First-principles data

compound  space group  case  method  remark  result
adatom on Mo(110)  -  reaction Mo(hfac)* + Hhfac(g) → Mo(hfac)2* + 0.5 H2(g) at the added Mo atom (originally bonded to 4 Mo), simulation cell with a 1.75 nm² cross-section parallel to the surface  RPBE//r2SCAN+rVV10  not checked against measurements; a state may be metastable  ΔE_rxn for the ligand-uptake step -1.78 eV
diamond cubic silicon  -  Tc_i defect, charge -1, spin 1, about Td symmetry, nucleus: Si with 4 Si at 2.35 to 2.38 Å and 1 Tc at 2.72 Å, 2.72 Å from the atom with the most spin, mean of 6 alike  PBEsol on HSE06 geometries  sensitive to the k-mesh; the isotropic part lacks core polarization  ²⁹Si isotropic hyperfine coupling constant 5.22 MHz; anisotropic ²⁹Si hyperfine constant b (A∥ = a + 2b) -0.07 MHz
an adlayer of EtCp on Ni(111)  -  0.85 nm² cell  rev-vdW-DF2  a forced packing, past saturation  work function Φ at 4.7 nm⁻² 3.83 eV; q_Bader per adsorbate (average, 4.7 nm⁻²) -0.37 e
adsorbed atomic Br on Al-terminated Al3Ta(110)  -  -  rev-vdW-DF2  this method missed its lab check  adsorption energy ΔE_ads (exothermic negative) -3.42 eV; formation energy referenced to gas-phase HBr and H2 -1.73 eV
reaction GaH2Cl(g) → GaHCl(g) + H(g)  -  -  r2SCAN-D4//ωB97X-D3(BJ)  not checked against measurements  bond dissociation energy at 0 K 3.20 eV
regular Si-N bond near the interface of Si2N2O on Si(001)  -  2.2 Å into the amorphous Si2N2O from interface 1, total charge 0, reaction: Si-N + H2 → Si-H + H-N  HISS + transition-state theory with a kT/h prefactor  one path at one site in one model; not checked against measurements  order of magnitude, log10(k/s⁻¹), of the forward rate with zero-point vibrational energy correction at 125 °C 0.8; order of magnitude, log10(k/s⁻¹), of the forward rate with zero-point vibrational energy correction at 400 °C 6.0; log10 k_−1 (k_−1 in s⁻¹, reverse step, ZPE-corrected) at 125 °C -10.2; log10 k_−1 (k_−1 in s⁻¹, reverse step, ZPE-corrected) at 400 °C -0.5
isolated system of one neutral boron atom and one neutral molybdenum atom  -  most stable electronic state found  scalar-relativistic r2SCAN  -  energy of the highest occupied orbital at an internuclear distance of 0.9 Å -3.21 eV; energy of the highest occupied orbital at an internuclear distance of 1 Å -4.22 eV; energy of the highest occupied orbital at an internuclear distance of 1.1 Å -4.45 eV; energy of the highest occupied orbital at an internuclear distance of 1.2 Å -4.42 eV; energy of the highest occupied orbital at an internuclear distance of 1.3 Å -4.61 eV; energy of the highest occupied orbital at an internuclear distance of 1.4 Å -4.60 eV
gaseous GeH3(SiH3)  -  name: (silyl)germane  r2SCAN-D4//ωB97X-D3(BJ)  not checked against measurements; the ion is at best metastable  EA (adiabatic) -0.23 eV; vertical detachment energy (VDE) of the anion 1.02 eV
hydroxylated (101) face of α-cristobalite (SiO2) bearing 4.9 Q³ silanols per nm²  -  etch step (*O)3Sn(OH) + HF(g) + H2O(g) → (*O)3SnF + H2O(g) + H2O(g) (HF replacing OH, with H2O as the proton's relay; Sn in place of the reacting Si atom), computational cell spanning 1.63 nm² in the surface plane  HSE06-D3(BJ)//r2SCAN+rVV10  r2SCAN+rVV10 missed its lab check on barriers; a barrierless path may exist; a higher saddle may lie on the way; the saddle covers only a later part of the step  ΔETS vs. isolated reactants -1.27 eV
4H-silicon carbide  -  S_Si defect, at the k site of Si, total magnetic moment 1 μ_B for q = +1 and 0 μ_B for q = 0  DD-r2SCAN  the same atoms are lower as another defect; such values missed their lab check  classical (Franck-Condon) emission energy for radiative electron capture at charge +1 0.67 eV; vertical optical ionization energy, electron to the conduction band, initial charge state 0 1.55 eV; vertical luminescence energy for valence-band hole capture, initial defect charge 0 1.95 eV; vertical optical ionization energy, hole to the valence band, initial charge state +1 2.84 eV
cleavage of adsorbed SiN(C(CH3)(NCH3))(CH3) into surface-bound N,N'-dimethylacetamidinate and Si* on the (111) face of rhodium  -  Me-amd: N,N'-dimethylacetamidinate  optB88-vdW//rev-vdW-DF2  the same calculation in rev-vdW-DF2 missed its lab check  activation barrier relative to the adsorbed reactant 0.30 eV
reaction NbF4(NCO)⁺(g) → NbF4(g) + NCO⁺(g)  -  -  ωB97M-V//ωB97X-D3(BJ)  not checked against measurements  energy of dissociation at 0 K 4.67 eV
Al(CH3)2Br adsorbate on γ-phase TiAl(110) with Al termination  -  -  detailed balance with unit sticking on r2SCAN+rVV10//rev-vdW-DF2  the same calculation in rev-vdW-DF2 missed its lab check on binding energies; the slab's lower magnetic state isn't used  log₁₀ of the desorption rate coefficient in s⁻¹ at 200 °C 2.4; log₁₀ of the desorption rate coefficient in s⁻¹ at 300 °C 5.1; log₁₀ of the desorption rate coefficient in s⁻¹ at 400 °C 6.9
reaction [Hf(OH)2(H2O)6]²⁺ + NH2OH ⇌ [Hf(NH2O)(OH)(H2O)5]²⁺ + 2 H2O in aqueous solution  -  ligand, in any protonation state: hydroxylamine  PBE0-D3(BJ)/SMD//B3LYP-D4 with no outer waters  not checked against measurements, and ωB97M-V/SMD's mean absolute error on binding constants is 8.1 log units  log10(Keq) at T = 25 °C 7.9
SiH2N(C(CH3)(NCH3))(CH3)* → SiHN(C(CH3)(NCH3))(CH3)* + H* on the Ni/Si-terminated NiSi(111) surface  -  -  harmonic transition-state theory on optB88-vdW//rev-vdW-DF2  the same calculation in rev-vdW-DF2 missed its lab check on barriers; the surface itself rearranges; the barrier may be too low, as DFT didn't follow the whole path  300 °C reverse rate constant per site at unit coverages, log10(k/s⁻¹) 5.3
tetragonal (P42/nmc) ZrO2 with Ca on 3.12% of the cation sites and compensating vacancies on 1.56% of the O sites  -  clamped to the polar phase's (111) plane at -1% biaxial strain, in its own lowest orientation, one quasi-random Zr31CaO63 cell  r2SCAN+rVV10  not checked against measurements  average high-frequency dielectric constant ε∞ 5.04
decomposition of chemisorbed or physisorbed AlH2Br to surface-bound AlHBr and H on Al/Sc-terminated Al3Sc(111)  -  -  harmonic transition-state theory on RPBE//rev-vdW-DF2  -  log10 of the forward rate constant in s⁻¹ at 200 °C 13.0; log10 of the forward rate constant in s⁻¹ at 300 °C 13.1; log10 of the forward rate constant in s⁻¹ at 400 °C 13.1; 300 °C reverse rate constant per site at unit coverages, log10(k/s⁻¹) 8.4; common logarithm of the reaction probability per molecule striking the surface from the gas at 300 °C 0.0
wurtzite ZnO with Ca on 25% of the cation sites  -  (0001) film at +1% biaxial strain, one quasi-random Zn36Ca12O48 cell, single domain  r2SCAN+rVV10  not checked against measurements  C11 172 GPa; C12 115 GPa; C13 99 GPa; C33 132 GPa; C44 38 GPa
nickeline (NiAs)  P63/mmc  -  TASK  not checked against measurements; the lattice has imaginary phonons at 295 K in one or more functionals  spin-summed Fermi surface area 35.7 Å⁻²; vF (Fermi-surface average) 8.02 ×10⁵ m/s; DOS at EF 0.425 states/(eV atom)
a-In–Ga–Zn–O with cation ratio In:Ga:Zn = 1:1:2  -  Zn atom (bonded to 4 O; 2.76 Å from the defect) at an O vacancy holding two H (charge +2; as one H on metal and a hydroxyl; the missing O was bonded to 2 In and 2 Zn; nearest metals In at 2.0 Å, Zn at 2.5 Å, In at 2.8 Å, Zn at 3.1 Å and Zn at 3.5 Å)  r²SCAN  such values missed their lab check; a learned potential made the glass  C_Q(⁶⁷Zn) -27.0 MHz; quadrupolar asymmetry 0.63
gas-phase ion-pair formation e⁻ + P(NMe2) → P⁻ + NMe2⁺ + e⁻  -  -  PBE0-D3(BJ)//ωB97X-D3(BJ)  not checked against measurements; a ground state's spin is unsure; the ion is taken intact, though it has a lower isomer  thermochemical reaction threshold ΔE(0 K) 10.73 eV
gas-phase reaction HfPh(NMe2)3 → Hf(NMe2)3 + Ph  -  -  PBE0-D3(BJ)  not checked against measurements  bond dissociation enthalpy (BDE) at 298 K 367.5 kJ/mol; ΔrS(298 K, 1 bar) 177 J/(mol K)
fluorinated wurtzite ZnO(10-10), with 11.9 F per nm²  -  O atom (in ClMoO2; bonded to Mo, and to Zn of the surface) of reacted MoO2Cl2 (split into ClMoO2 (on F, O and Zn) and Cl (on Zn)), coverage = 0.75/nm2  HSE06 ΔSCF on r2SCAN+rVV10 geometries  not checked against measurements; the surface is metastable, as it has a lower form; other products may be lower; less sure, as electrons probably drifted into a level that the hole pulls down  O 1s core-level shift (CLS) from the line of O bound to Mo in gas-phase MoO2Cl2 -0.44 eV
HfO2/SiO2 on Si(001)  -  Si atom (bonded to 4 Si at 2.34 to 2.35 Å; 2.7 Å from the defect's centre; 7.2 Å into the Si from the Si/SiO2 interface at the channel's lower face) at interstitial H (charge -1; 7.4 Å into the Si from the Si/SiO2 interface at the channel's lower face) in a stack  HSE06 ΔSCF  atoms' shifts narrowly missed their lab check; one small model of the interface; the frozen core made Si's shifts 12% too large in test molecules  XPS binding-energy shift of Si 2p from the same atom's defect-free value -0.49 eV
CuAl2 (copper dialuminide)  I4/mcm, No. 140  H_i defect  RPBE + defect scattering theory  not checked against measurements  direction-averaged residual resistivity per atomic percent in the dilute limit 1.94 μΩ cm per at.%
gas-phase oxidative addition of SiH2Cl2 to Ni(PF3)3 to form Ni(SiH2Cl)Cl(PF3)3  -  -  ωB97X-D3(BJ)  a species has a lower, rearranged form  r(Si···Cl) in the product (cleaved bond) 4.44 Å; Mayer's bond order for the ruptured silicon-chlorine bond in the reaction product 0.04; distance between the newly bonded Ni and Si atoms in the product 2.22 Å; Mayer bond order of the new Ni-Si bond in the product 0.82; distance between the newly bonded Ni and Cl atoms in the product 2.23 Å; Mayer bond order of the new Ni-Cl bond in the product 0.79
dangling bond of As3≡Ga• type near the In0.5Ga0.5As(110)/Al2O3 interface  -  1.1 Å beneath interface 1 in In0.5Ga0.5As, upper (110) In0.5Ga0.5As–Al2O3 interface  HSE06  one site in one model  net spin polarization N↑ − N↓ in charge state +1 0.00 μ_B; Ga–As bond length, the shortest bond of the Ga atom, in charge state +1 2.387 Å; intrinsic atomic orbital (IAO) partial charge of Ga in charge state +1 0.22 e
single Cl-for-O substitution in amorphous-phase InGaZnO4  -  O site, original bond lengths Ga–O 1.90 Å, Zn–O 2.13 Å, In–O 2.18 and 2.25 Å, EF at the CBM, referenced to ½Cl2 and ½O2  HSE06 (relaxed in HSE06)  a learned potential made the glass; not checked against measurements; one site in one model; includes a lasting rearrangement of the glass  formation energy at charge +1 1.65 eV
aqueous ligand substitution [TeO(OH)5]⁻ + C2H4O2 → [TeO(C2H3O2)(OH)4]⁻ + H2O  -  ligand, in any protonation state: acetate  PBE0-D3(BJ)/SMD//B3LYP-D4 with 12 explicit outer waters  not checked against measurements, and ωB97M-V/SMD's mean absolute error on binding constants is 1.8 log units  log10(Keq) at T = 25 °C -1.0
cubic Y2O3  Ia-3  vanadium (V, which isn't a vacancy) on Y's site, on the 24d site with 6 O neighbours at a mean 2.28 Å  HSE06  -  dNN(V–O) at q = +2 1.74 Å; V off-site displacement, q = +2 0.24 Å; dNN(V–O) at q = +1 1.87 Å; V off-site displacement, q = +1 0.07 Å; dNN(V–O) at q = -1 2.23 Å; V off-site displacement, q = -1 0.05 Å
reaction C2H2* → 2 CH* on Si-terminated C49-TiSi2(021) (axes a < c < b)  -  -  harmonic transition-state theory on r2SCAN+rVV10//rev-vdW-DF2  the same calculation in rev-vdW-DF2 missed its lab check on barriers  log10 of the forward rate constant in s⁻¹ at 200 °C 6.5; log10 of the forward rate constant in s⁻¹ at 300 °C 7.6; log10 of the forward rate constant in s⁻¹ at 400 °C 8.5; 300 °C reverse rate constant per site at unit coverages, log10(k/s⁻¹) -1.8; common logarithm of the reaction probability per molecule striking the surface from the gas at 300 °C 0.0
gaseous SiF2(NHMe)⁺  -  cation of: difluoro(methylamido)silicon  ωB97M-V//ωB97X-D3(BJ)  -  spin multiplicity of the ground state 1